Cu2CsICl2 in #11, electron transport by HSE06 + spin-orbit coupling => thermopower at room temperature for a doping level of 1e+18 cm⁻³ -375 μV/K, thermopower at room temperature for a doping level of 1e+19 cm⁻³ -187 μV/K, thermopower at room temperature for a doping level of 1e+20 cm⁻³ -56 μV/K
AuSiP in R3m, holes by HSE06 + spin-orbit coupling => thermopower at room temperature for a doping level of 1e+18 cm⁻³ 732 μV/K, thermopower at room temperature for a doping level of 1e+19 cm⁻³ 534 μV/K, thermopower at room temperature for a doping level of 1e+20 cm⁻³ 337 μV/K, thermopower at room temperature for a doping level of 1e+21 cm⁻³ 147 μV/K
ordered CdTe0.875Se0.125 in #216, p-type carriers by HSE06 + spin-orbit coupling => thermopower at room temperature for a doping level of 1e+18 cm⁻³ 467 μV/K, thermopower at room temperature for a doping level of 1e+19 cm⁻³ 273 μV/K, thermopower at room temperature for a doping level of 1e+20 cm⁻³ 108 μV/K, thermopower at room temperature for a doping level of 1e+21 cm⁻³ 29 μV/K
CsNa2Cl3·2H2O in #15, electron transport by r²SCAN + spin-orbit coupling => thermopower at room temperature for a doping level of 1e+18 cm⁻³ -385 μV/K, thermopower at room temperature for a doping level of 1e+19 cm⁻³ -196 μV/K, thermopower at room temperature for a doping level of 1e+20 cm⁻³ -60 μV/K
MgAlO5P in #14, electron transport by HSE06 + spin-orbit coupling => thermopower at room temperature for a doping level of 1e+18 cm⁻³ -402 μV/K, thermopower at room temperature for a doping level of 1e+19 cm⁻³ -211 μV/K, thermopower at room temperature for a doping level of 1e+20 cm⁻³ -67 μV/K
cubic NiP2 in Pa-3, holes by r²SCAN + spin-orbit coupling (remark: The undoped crystal's own electrons and holes change the coefficient by 10 μV/K or more up to 10²⁰ per cm³ at 300 K, up to 10²⁰ at 600 K and up to 10²¹ at 900 K, and the second set's often at heavier doping and lower temperature too. Those values hang on the overlap, and on giving electrons and holes the same relaxation time. r2SCAN can close a real gap. HSE06 gives these bands no gap) => thermopower at room temperature for a doping level of 1e+18 cm⁻³ 86 μV/K, thermopower at room temperature for a doping level of 1e+19 cm⁻³ 88 μV/K, thermopower at room temperature for a doping level of 1e+20 cm⁻³ 98 μV/K, thermopower at room temperature for a doping level of 1e+21 cm⁻³ 54 μV/K
Ag2SrO2 in #141, p-type carriers by HSE06 + spin-orbit coupling => thermopower at room temperature for a doping level of 1e+18 cm⁻³ 600 μV/K, thermopower at room temperature for a doping level of 1e+19 cm⁻³ 402 μV/K, thermopower at room temperature for a doping level of 1e+20 cm⁻³ 215 μV/K, thermopower at room temperature for a doping level of 1e+21 cm⁻³ 75 μV/K
Sn2HgMgAs4 in #82, p-type carriers by r²SCAN + spin-orbit coupling (remark: The undoped crystal's own electrons and holes change the coefficient by 10 μV/K or more up to 10¹⁸ per cm³ at 300 K, up to 10¹⁹ at 600 K and up to 10²⁰ at 900 K, and the second set's often at heavier doping and lower temperature too. Those values, of which some even have their sign reversed, hang on the gap, and on giving electrons and holes the same relaxation time. r2SCAN usually makes a gap too narrow. HSE06 gives these bands a gap of 0.41 eV) => thermopower at room temperature for a doping level of 1e+18 cm⁻³ 262 μV/K, thermopower at room temperature for a doping level of 1e+19 cm⁻³ 269 μV/K, thermopower at room temperature for a doping level of 1e+20 cm⁻³ 118 μV/K, thermopower at room temperature for a doping level of 1e+21 cm⁻³ 46 μV/K
YWN3 in R3c, electrons by HSE06 + spin-orbit coupling => thermopower at room temperature for a doping level of 1e+18 cm⁻³ -602 μV/K, thermopower at room temperature for a doping level of 1e+19 cm⁻³ -405 μV/K, thermopower at room temperature for a doping level of 1e+20 cm⁻³ -214 μV/K, thermopower at room temperature for a doping level of 1e+21 cm⁻³ -51 μV/K
AlSr3HO4 in #140, p-type carriers by r²SCAN + spin-orbit coupling => thermopower at room temperature for a doping level of 1e+18 cm⁻³ 703 μV/K, thermopower at room temperature for a doping level of 1e+19 cm⁻³ 505 μV/K, thermopower at room temperature for a doping level of 1e+20 cm⁻³ 310 μV/K, thermopower at room temperature for a doping level of 1e+21 cm⁻³ 134 μV/K
Lu4Sr3O9 in #146, electron transport by r²SCAN + spin-orbit coupling => thermopower at room temperature for a doping level of 1e+18 cm⁻³ -384 μV/K, thermopower at room temperature for a doping level of 1e+19 cm⁻³ -196 μV/K, thermopower at room temperature for a doping level of 1e+20 cm⁻³ -60 μV/K
TbCsS2 in #194, electron transport by r²SCAN + spin-orbit coupling => thermopower at room temperature for a doping level of 1e+18 cm⁻³ -517 μV/K, thermopower at room temperature for a doping level of 1e+19 cm⁻³ -321 μV/K, thermopower at room temperature for a doping level of 1e+20 cm⁻³ -142 μV/K, thermopower at room temperature for a doping level of 1e+21 cm⁻³ -33 μV/K
orthorhombic germanium monosulfide in #62, electron transport by r²SCAN + spin-orbit coupling => thermopower at room temperature for a doping level of 1e+18 cm⁻³ -492 μV/K, thermopower at room temperature for a doping level of 1e+19 cm⁻³ -304 μV/K, thermopower at room temperature for a doping level of 1e+20 cm⁻³ -167 μV/K, thermopower at room temperature for a doping level of 1e+21 cm⁻³ -52 μV/K
ferrielectric CIPS, p-type carriers by r²SCAN + spin-orbit coupling => thermopower at room temperature for a doping level of 1e+18 cm⁻³ 616 μV/K, thermopower at room temperature for a doping level of 1e+19 cm⁻³ 420 μV/K, thermopower at room temperature for a doping level of 1e+20 cm⁻³ 237 μV/K, thermopower at room temperature for a doping level of 1e+21 cm⁻³ 101 μV/K
MgY2Ge2 in #127, p-type carriers by HSE06 + spin-orbit coupling => thermopower at room temperature for a doping level of 1e+18 cm⁻³ 1 μV/K, thermopower at room temperature for a doping level of 1e+19 cm⁻³ 1 μV/K, thermopower at room temperature for a doping level of 1e+20 cm⁻³ 1 μV/K, thermopower at room temperature for a doping level of 1e+21 cm⁻³ 1 μV/K
Pt2BaS4 in #11, electron transport by HSE06 + spin-orbit coupling => thermopower at room temperature for a doping level of 1e+18 cm⁻³ -557 μV/K, thermopower at room temperature for a doping level of 1e+19 cm⁻³ -359 μV/K, thermopower at room temperature for a doping level of 1e+20 cm⁻³ -166 μV/K, thermopower at room temperature for a doping level of 1e+21 cm⁻³ -31 μV/K